Crystal & Case & Method & Remark & Result \\
\hline
CH3C(O)O(ads) → CH2C(O)O(ads) + H(ads) on the Co(0001) surface & - & rev-vdW-DF2 & not checked against measurements & reaction energy at infinite separation of the adsorbed species 0.49 eV \\
m-HfO2 & (Si_Hf + V_O) complex, +2 charge state, on two oxygen sites, the first with 3 hafnium neighbors at 2.04–2.14 Å, the second with 4 at 2.14–2.25 Å & r²SCAN & such values missed their lab check, which had only other elements; the frozen core may make Hf's shifts 10 to 20% too large & initial-state ΔBE(Hf 4f) vs. defect-free crystal (single atom at r = 2.3 Å from defect center) 0.58 eV; initial-state ΔBE(Hf 4f) vs. defect-free crystal (single atom at r = 2.9 Å from defect center) 0.22 eV; initial-state ΔBE(Hf 4f) vs. defect-free crystal (single atom at r = 3.2 Å from defect center) 0.34 eV; initial-state ΔBE(Hf 4f) vs. defect-free crystal (single atom at r = 3.4 Å from defect center) 0.71 eV; initial-state ΔBE(Hf 4f) vs. defect-free crystal (single atom at r = 4.7 Å from defect center) 0.70 eV \\
adsorbed SiBrCl2 on the Si termination of C49-TiSi2(021) (indexed with a < c < b) & - & rev-vdW-DF2 & some starts fell apart, so it may be short-lived & net adsorbate charge (Bader partitioning of the electron density) -0.31 e; Δφ on adsorption at 1.36 nm² per adsorbate 0.09 eV; largest harmonic frequency of the adsorbed species 522 1/cm \\
formation of Ta(HF)N* from Ta(NH)F* on the N-terminated (10-11) facet of ε-phase TaN & - & harmonic transition-state theory on optB88-vdW//rev-vdW-DF2 & the same calculation in rev-vdW-DF2 missed its lab check on barriers; no saddle, and the path may rise further & log10(kf/s⁻¹) at 200 °C -19.6; log10(kf/s⁻¹) at 300 °C -13.7; log10(kf/s⁻¹) at 400 °C -9.6 \\
Ta at the Σ5 (310)[001] symmetric tilt grain boundary in fcc Cu & on Cu sites, solute coverage 1.24 atoms/nm² & PBEsol + Landauer transport & the same calculation in r2SCAN missed its lab check on pure metals' clean boundaries; may not be converged & solute-induced increase in specific grain boundary resistance 0.206 fΩ m²; resistance-area product 0.357 fΩ m²; average probability of electron reflection 29.1 %; Landauer conductance per unit area 0.8137 ×10¹⁵ S/m² \\
(10-14) surface of NiCl2 & reaction Ni* + 2 Cl* + Hacac(g) → Ni vacancy + NiCl(acac)(g) + HCl(g) at a top Ni atom (originally bonded to 5 Cl), 1.44 nm² slab cell & RPBE//r2SCAN+rVV10 & r2SCAN+rVV10 missed its lab check on which materials etch & overall reaction energy per atom removed 1.38 eV \\
C-type Y2O3 & point defect V_Y, charge +2, spin 3/2, on the Y site with 6 O at a mean 2.28 Å, about C2 symmetry, nucleus: Y with 6 O at 2.18 to 2.62 Å, 4.75 Å from the atom with the most spin, mean of 2 alike & HSE & the state is in doubt; the ground state is unsure; the isotropic part lacks core polarization & smallest-magnitude principal component of A(⁸⁹Y) 0.26 MHz; intermediate-magnitude principal value of the ⁸⁹Y hyperfine tensor 0.50 MHz; ⁸⁹Y HFC principal value (largest in magnitude) 0.51 MHz \\
SiBrCH3 bound to the Si-terminated (210) face of TiSi (unit cell with b < c < a) & - & optB88-vdW//rev-vdW-DF2 & the same calculation in rev-vdW-DF2 missed its lab check & E_form using CH4, SiH4, HBr and H2 gases as references -1.54 eV \\